Computed values

1. TaPt (space group Cmcm), (110) surface, 10.8 Å film: EAM (force field) specific surface energy 2.10 J m-2